Calculated properties

Hf2SiGeO8 [#65] by GGA-PBEsol -> Debye temperature from elastic constants 612.1 K, hole effective mass mh* harmonically averaged over directions 1.731 m₀
AlGaInP3 (010) [#44], 6.0 Å film by HSE06@PBE -> CBM depth below vacuum 4.66 eV
barium chloride, (10-10)-oriented slab, about 14 Å thick, with I for the outermost Cl by GGA-PBEsol -> theoretical minimum direct energy gap 3.543 eV
TiHfSrBaO6 [#47] by GGA-PBE -> enthalpy of formation -3.25 eV atom⁻¹
SnCuO2 (100) [#107], 7.7 Å film by GGA-PBE (remark: doubtful: it includes the strain energy of another functional's geometry) -> γ_surf 0.43 J/m^2
NbSiC2 (10-10) [#186], 13.7 Å film by LDA -> mean nearest-neighbour distance 1.911 Å, vertical distance between the film's topmost and bottommost nuclei 13.29 Å, shortest interatomic distance 1.794 Å
2H-germanium (0001), 6.7 Å film, hydrogen-capped by RPBE -> ionization potential (IP) 4.07 eV
Al2InSc3N6 [#99], neutral Al on the In site (Al_In), 48-atom cell by r2SCAN0 -> theoretical largest energy gap near the Fermi level 2.359 eV, theoretical occupied-unoccupied gap 2.359 eV